fluorinated α-Al2O3(0001), with 15.3 F per nm², ligand transfer F* + TiCl4 → Cl* + TiFCl3, which hands Cl to a top Al atom (originally bonded to 3 O and 3 F), 1.37 nm² cell by rev-vdW-DF2//r2SCAN+rVV10 (remark: not checked against measurements; a surface atom is also pulled from its site) -> energy of the adsorbed products relative to the separated reactants, before desorption 1.40 eV
the gas-phase reaction HfCl3(NEt2) → HfCl3(NHEt) + C2H4 by transition-state theory on ωB97M-V//PBE0-D3(BJ) (remark: not checked against measurements) -> log10 of the high-pressure-limit rate constant in s⁻¹ at 200 °C -22.8, log10 of the high-pressure-limit rate constant in s⁻¹ at 300 °C -16.5, log10 of the high-pressure-limit rate constant in s⁻¹ at 400 °C -12.0
polar Pca2₁ phase of ZrO2 with 6.25 cat.% Te, stress-free, one quasi-random Zr30Te2O64 cell by r2SCAN (remark: not checked against measurements) -> mean electronic dielectric constant 5.15
gaseous RuCl3, name: ruthenium trichloride by ωB97M-V//ωB97X-D3(BJ) -> electronic energy of the doublet relative to the quartet 0.39 eV, spin-state splitting E_sextet − E_quartet (no ZPE) 0.40 eV
B-Ta2O5, interstitial Pt by HSE06 (remark: a lower state may be missing; a further charge may be stable; this method missed its lab check) -> lowest value of q among the stable charge states 0.00 e
cubic Nb (space group Im-3m), Si_Nb at the (112) CTB, after sliding sideways from the ideal structure by PBEsol on r2SCAN geometries (remark: not checked against measurements; the reference site may not be converged) -> segregation energy at the site closest to the fault plane (negative = bound) -0.129 eV
N-for-O substitution at the (100)-plane 180° ferroelectric domain wall in o-phase (Pca2_1) Hf0.5Zr0.5O2, with the tetragonal pattern kept and the polar layers in register, cations ordered in planes that alternate along c, charge -1, defect at (0.25, 0.25, 0.25) of the non-polar parent's cell, 4-fold O site, one defect per 51 Å² of wall, wall moving with oxygen staying in its cation tetrahedron by r2SCAN on r2SCAN+rVV10 geometries (remark: not checked against measurements; the fixed cell favours places midway through a step; depends on the cell's width; uncorrected for its images' field, which can attract the wall) -> activation energy for the domain wall to step through the defect (easier direction) 0.328 eV, E_b (wall step through the defect, harder direction) 0.337 eV, overall migration barrier of the domain wall past the defect in the easier direction 0.411 eV, overall activation energy for the domain wall to cross the defect, harder direction 0.425 eV
isolated neutral Fe–Ru diatomic system, lowest electronic state found, spin-unrestricted by scalar-relativistic r2SCAN (remark: spin-contaminated, so the true ground state's may differ) -> twice the total spin projection (2S_z) at 1.2 Å 0.00, twice the total spin projection (2S_z) at 1.3 Å 0.00, twice the total spin projection (2S_z) at 1.4 Å 0.00
gaseous BH2(SMe), name: (methanethiolato)borane by ωB97M-V//ωB97X-D3(BJ) -> S 3p character of the orbital vacated on vertical ionization 74 %, B 2p character of the orbital vacated on vertical ionization 16 %, H 1s character of the orbital vacated on vertical ionization 6 %, r_rms (ionized orbital, vertical ionization) 1.5 Å
InGaZnO4 (space group R3m) with 4% Al substitution on the Ga sublattice (4.9×10²⁰ cm⁻³), crystal with Ga and Zn in separate layers, periodic array of neutral dopants, at the undoped r2SCAN lattice, no spin-orbit coupling by TASK on r2SCAN geometries (remark: not checked against measurements) -> E_V(doped) − E_V(undoped) with the host cores aligned -0.008 eV, unfolded spectral weight of the valence band maximum 100 %, proportion of the VBM wavefunction residing on Al 0.0 %, CBM energy of the doped crystal relative to the pristine CBM, after alignment at the host cores 0.017 eV, retained spectral weight at the conduction band minimum (CBM) 100 %, CBM weight on Al 0.3 %
Pt5 cluster on Ag(111), lowest heaped or upright form by r2SCAN+rVV10 -> shortest Pt-Pt bond length in the cluster 2.60 Å, d_min to surface Ag 2.68 Å, total Bader charge of the cluster -0.75 e, m_s of the cluster (Hirshfeld, net) 2.7 μ_B, E_adh, frozen free-cluster reference (positive = bound) 8.29 eV
isolated neutral Mn–Mo diatomic system, lowest electronic state found, relative to the separate atoms by scalar-relativistic LDA (remark: not checked against measurements) -> interaction potential at an internuclear distance of 0.25 Å 10669.6 eV, interaction potential at an internuclear distance of 0.3 Å 6987.5 eV, interaction potential at an internuclear distance of 0.35 Å 4655.7 eV, interaction potential at an internuclear distance of 0.4 Å 3240.5 eV, interaction potential at an internuclear distance of 0.45 Å 2320.9 eV, interaction potential at an internuclear distance of 0.5 Å 1695.2 eV